Computed values

## amorphous SiO2 with a methylated surface, used as a model of SiOCH, having 2.8 Si-CH3 and 1.4 OH per square nanometer, reaction O-[C4H12NSi]* + Hf(NMe2)4 → O-Hf(NMe2)3* + [C4H12NSi]NMe2 (Hf(NMe2)4 = tetrakis(dimethylamido)hafnium) at a full inhibitor layer of bis(dimethylamino)dimethylsilane (bound by SiMe2(NMe2)2 + H* → SiC4H12N* + C2H7N; 0.7 per nm²), 1.45 nm² supercell
optB88-vdW//r²SCAN+rVV10 results
remark: not checked against measurements; one patch of a glass that a learned potential made; the slab may have a lower form
transition-state energy (relative to the separated reactants): 1.07 eV
activation barrier (from the adsorbed state): 2.20 eV
reaction energy (from the separated reactants to the adsorbed products): -0.90 eV
reaction energy (from the separated reactants to the separated products): -0.51 eV